Computed values

Crystal  Space group  Case  Theory  Remark  Result
RuIrCo4  Amm2  (010) surface, 6.5 Å film  DFT (PBEsol)  -  density of electronic states g(E) within roughly 0.2 eV on either side of the Fermi level 1.328 states/eV per atom; spin polarisation near the Fermi level -35.94 %; largest local spin magnetic moment μ_spin 1.900 μ_B
Sc3Pt2Ga3  P-62m  -  optB88-vdW  -  density of electronic states g(E) within roughly 0.2 eV on either side of the Fermi level 0.593 states/eV per atom
Ca4 Fe1 O5  I4/m  -  TASK  doubtful: the run may have ended in a false, metastable or unconverged electronic or spin state  density of electronic states g(E) within roughly 0.2 eV on either side of the Fermi level 0.363 states/eV per atom; spin polarisation near the Fermi level -100 %
(100)-oriented Ni3 Sb1 Sn2 surface  Cmcm  17.7 Å thick film  HISS  -  density of electronic states g(E) within roughly 0.2 eV on either side of the Fermi level 0.374 states/eV per atom
(100)-oriented N4 Ti1 Zr3 surface  I4/mmm  11.2 Å thick film  vdW-DF2  -  density of electronic states g(E) within roughly 0.2 eV on either side of the Fermi level 0.435 states/eV per atom
(110)-oriented Ba1 In2 Y1 surface  P4/mmm  13.8 Å thick film  DFT (PBEsol)  -  density of electronic states g(E) within roughly 0.2 eV on either side of the Fermi level 0.799 states/eV per atom
(100)-oriented Co1 Nb8 surface  I4/mmm  19.2 Å thick film  DFT (PBEsol)  -  density of electronic states g(E) within roughly 0.2 eV on either side of the Fermi level 1.102 states/eV per atom
Cr1 Mn1 Se4  P2/m  isolated sheet, 1-layer-thick film  hybrid DFT (HSE06)  -  density of electronic states g(E) within roughly 0.2 eV on either side of the Fermi level 0.208 states/eV per atom; spin polarisation near the Fermi level 44.76 %; largest local spin magnetic moment μ_spin 3.592 μ_B
In2 Rh2 Sn1  P-3m1  -  hybrid DFT (HSE06)  -  density of electronic states g(E) within roughly 0.2 eV on either side of the Fermi level 0.341 states/eV per atom
Cu1 Mg1 P1  P-62m  -  BEEF-vdW  -  density of electronic states g(E) within roughly 0.2 eV on either side of the Fermi level 0.029 states/eV per atom
Bi1 La1 Te1 Y1  R3m  -  DFT (r2SCAN)  -  density of electronic states g(E) within roughly 0.2 eV on either side of the Fermi level 0.437 states/eV per atom; mean Fermi speed 6.135 10⁵ m/s
Ca1 Cu2 Mg5  Immm  -  DFT (PBEsol)  -  density of electronic states g(E) within roughly 0.2 eV on either side of the Fermi level 0.475 states/eV per atom
Al2 Co1 Ni2  -  (001) thin film, approximately 7 Å thick, indexed in the ordered unit cell, with Ag on the outermost Ni sites  PBEsol+SOC  -  density of electronic states g(E) within roughly 0.2 eV on either side of the Fermi level 0.364 states/eV per atom; largest local spin magnetic moment μ_spin 0.338 μ_B; largest absolute orbital contribution to an atom's magnetic moment 0.011 μ_B
(010)-oriented Pt3 S2 Se2 Te2 surface  Cm  7.7 Å thick film  DFT (r2SCAN)  -  density of electronic states g(E) within roughly 0.2 eV on either side of the Fermi level 0.358 states/eV per atom
Ag1 Mg6 Rh1  I4/mmm  -  DFT (r2SCAN)  -  density of electronic states g(E) within roughly 0.2 eV on either side of the Fermi level 0.323 states/eV per atom
La4Sc  I4/mmm  -  hybrid DFT (HSE06)  -  density of electronic states g(E) within roughly 0.2 eV on either side of the Fermi level 1.060 states/eV per atom
Ge1 Nb1 Te4  Cmc21  isolated sheet, 1-layer-thick film  DFT (LDA)  -  density of electronic states g(E) within roughly 0.2 eV on either side of the Fermi level 0.486 states/eV per atom
(100)-oriented Ba6 In1 Mg2 surface  Fmmm  12.1 Å thick film  hybrid DFT (HSE06)  -  density of electronic states g(E) within roughly 0.2 eV on either side of the Fermi level 0.880 states/eV per atom
(100)-oriented Pd8 Sb1 Se2 surface  C2/m  7.0 Å thick film  DFT (PBEsol)  -  density of electronic states g(E) within roughly 0.2 eV on either side of the Fermi level 0.438 states/eV per atom
(10-10)-oriented Pd2 Te3 surface  P-3m1  10.6 Å thick film  DFT (PBEsol)  -  density of electronic states g(E) within roughly 0.2 eV on either side of the Fermi level 0.344 states/eV per atom
(0001)-oriented Ir2 Rh1 surface  P-3m1  13.2 Å thick film  HSEsol  -  density of electronic states g(E) within roughly 0.2 eV on either side of the Fermi level 0.872 states/eV per atom
Pd4AuCu  P4/mmm  (110) surface, 11.7 Å film  DFT (r2SCAN)  -  density of electronic states g(E) within roughly 0.2 eV on either side of the Fermi level 1.230 states/eV per atom
(100)-oriented Ru1 V4 W1 surface  Cmmm  6.3 Å thick film  DFT (PBEsol)  -  density of electronic states g(E) within roughly 0.2 eV on either side of the Fermi level 1.214 states/eV per atom
(101)-oriented rutile VO2 surface  -  11.9 Å thick film  hybrid DFT (HSE06)  -  density of electronic states g(E) within roughly 0.2 eV on either side of the Fermi level 0.098 states/eV per atom; spin polarisation near the Fermi level 100 %; largest local spin magnetic moment μ_spin 1.206 μ_B
AuCu2Zn  -  (100) film, about 8 Å thick, with Pd for the outermost Au  hybrid DFT (HSE06)  doubtful  density of electronic states g(E) within roughly 0.2 eV on either side of the Fermi level 0.328 states/eV per atom
(110)-oriented Ag2 Ca3 Mg1 surface  P4/mmm  10.3 Å thick film  DFT (r2SCAN)  -  density of electronic states g(E) within roughly 0.2 eV on either side of the Fermi level 0.771 states/eV per atom
(110)-oriented Ag7 Cu3 surface  P4/mmm  4.0 Å thick film  optB88-vdW  -  density of electronic states g(E) within roughly 0.2 eV on either side of the Fermi level 0.287 states/eV per atom
Ga1 Ni2 Si1  P4/mmm  -  DFT (PBEsol)  -  density of electronic states g(E) within roughly 0.2 eV on either side of the Fermi level 0.242 states/eV per atom; mean Fermi speed 7.751 10⁵ m/s; shear modulus (VRH average) 50.40 GPa; Young's modulus E in the Hill approximation 138.1 GPa; stiffness matrix element C11 225.6 GPa; stiffness matrix element C12 165.7 GPa
As2 Ba1 Ir1 Ni1  I-4m2  -  OFR2  -  density of electronic states g(E) within roughly 0.2 eV on either side of the Fermi level 0.913 states/eV per atom
Al4 Pt1 Ru3  R-3m  -  rVV10  -  density of electronic states g(E) within roughly 0.2 eV on either side of the Fermi level 0.363 states/eV per atom
(0001)-oriented Ca1 Cu3 Mg3 surface  P63/m  8.4 Å thick film  DFT (PBEsol)  doubtful  density of electronic states g(E) within roughly 0.2 eV on either side of the Fermi level 0.442 states/eV per atom
(111)-oriented Mg2 N1 Sc6 surface  Fm-3m  10.4 Å thick film  DFT (PBEsol)  -  density of electronic states g(E) within roughly 0.2 eV on either side of the Fermi level 1.561 states/eV per atom